First-principles data

1. clean W(110), surface W atom (bonded to 10 W, and to 3 C of the adsorbate; 0.1 Å above the adsorbate-free surface's top heavy atom) beside intact adsorbed acetylacetone (enol), areal coverage of 0.88 per square nanometer: r2SCAN+rVV10 smallest bond length d(W–W) 2.71 Å, maximum W–W bond length 3.26 Å, shortest W(surface)–C(adsorbate) bond length 2.20 Å, d_max(W–C) to the adsorbate 2.53 Å